DFT results

Calculations on the (061) face of Ti-Ir compound Ti5Ir (No. 65) with DFT (r2SCAN) yield a surface energy σ of 2.18 J m⁻².
Calculations on Cu2CdSnTe2Se2(011) surface (No. 42) with r2SCAN+rVV10 yield a surface energy σ of 0.47 J m⁻².
Calculations on the (110) face of thorium nickel boride Th2Ni5B4 (No. 12) (treated as non-magnetic) with DFT (r2SCAN) yield a surface energy σ of 1.85 J m⁻².
With DFT (r2SCAN), we obtain for the (103) face of barium nickel germanide BaNi2Ge2 (No. 139) (treated as non-magnetic) a surface energy σ of 0.75 J m⁻².
With r2SCAN+rVV10, we obtain for the (20-1) face of potassium copper sulfide KCu3S2 (No. 12) a surface energy σ of 0.55 J m⁻².
Calculations on the (110) surface of FeSn2 (I4/mcm) with DFT (r2SCAN) yield a surface energy σ of 0.78 J m⁻².
With DFT (r2SCAN), we obtain for the (101) surface of ErFeIr (Imma) a surface energy σ of 1.96 J m⁻².
With r2SCAN+rVV10, we obtain for the (001) face of gold cadmium antimonide AuCd7Sb16 (No. 23) a surface energy σ of 0.43 J m⁻².
Calculations on the (10-2) face of mercury indium selenide Hg4In5Se (No. 166) with r2SCAN+rVV10 yield a surface energy σ of 0.46 J m⁻².
With DFT (r2SCAN), we obtain for the (021) surface of ThSn2 (Cmcm) a surface energy σ of 0.88 J m⁻².
Calculations on half-Heusler MgNiSb(100) surface (treated as non-magnetic) with DFT (r2SCAN) yield a surface energy σ of 1.23 J m⁻².
Calculations on the (14-50) face of Lu-Pd compound Lu3Pd4 (No. 148) with r2SCAN+rVV10 yield a surface energy σ of 1.51 J m⁻².
Calculations on the (001) face of yttrium gold telluride YAuTe2 (No. 113) with DFT (r2SCAN) yield a surface energy σ of 0.27 J m⁻².
Calculations on the (100) face of thorium cobalt silicide ThCoSi3 (No. 107) (treated as non-magnetic) with DFT (r2SCAN) yield a surface energy σ of 1.41 J m⁻².
Calculations on the (0001) surface of Na2UTiO6 (R3) with DFT (r2SCAN) yield a surface energy σ of 0.34 J m⁻².
Calculations on the (210) face of zirconium arsenide Zr3As (No. 86) with DFT (r2SCAN) yield a surface energy σ of 1.78 J m⁻².
Calculations on the (100) surface of LaPd3Sb2 (C2/m) with DFT (r2SCAN) yield a surface energy σ of 0.88 J m⁻².
Calculations on SrCu2GeS4(01-12) surface (No. 154) with DFT (r2SCAN) yield a surface energy σ of 0.57 J m⁻².
Calculations on the (110) face of Ta-Mo compound Ta5Mo (No. 123) with DFT (LDA) yield a surface energy σ of 2.78 J m⁻².
With r2SCAN+rVV10, we obtain for the (11-1) surface of Cd2Ge2As3P (C2) a surface energy σ of 0.74 J m⁻².
With r2SCAN+rVV10, we obtain for the (010) surface of Bi24ZrSb7S48 (P1) a surface energy σ of 0.33 J m⁻².
With DFT (r2SCAN), we obtain for C40 niobium disilicide(21-30) surface a surface energy σ of 2.25 J m⁻².
Calculations on the (111) face of manganese platinum boride Mn2Pt6B (No. 225) with DFT (r2SCAN) yield a surface energy σ of 1.74 J m⁻².
Calculations on the (110) surface of K3Ge(OH)S3·H2O (P-1) with r2SCAN+rVV10 yield a surface energy σ of 0.38 J m⁻².
Calculations on the (11-20) face of calcium nickel boride CaNi4B (No. 191) (treated as non-magnetic) with DFT (r2SCAN) yield a surface energy σ of 1.98 J m⁻².
Calculations on the (010) surface of Cr2Si2O7 (C2/m) with DFT (r2SCAN) yield a surface energy σ of 1.42 J m⁻².
With DFT (r2SCAN), we obtain for orthorhombic terbium manganite(201) surface (remark: may be polar) a surface energy σ of 1.36 J m⁻².
Calculations on the (11-1) surface of Ca2Mn2As2O (C2/m) with DFT (r2SCAN) yield a surface energy σ of 0.96 J m⁻².
Calculations on the (10-11) face of Li-Sr-Ni compound Li2Sr2Ni15 (No. 166) with DFT (r2SCAN) yield a surface energy σ of 1.50 J m⁻².
With DFT (r2SCAN), we obtain for the (1-10) face of lutetium yttrium bismuth oxide LuY17Bi6O36 (No. 1) (remark: may be polar) a surface energy σ of 1.11 J m⁻².
With DFT (r2SCAN), we obtain for Sc2S3-type lutetium sesquiselenide(103) surface a surface energy σ of 0.52 J m⁻².
Calculations on calcium titanium phosphate(2-1-16) surface (No. 148) with DFT (r2SCAN) (remark: may be polar) yield a surface energy σ of 1.04 J m⁻².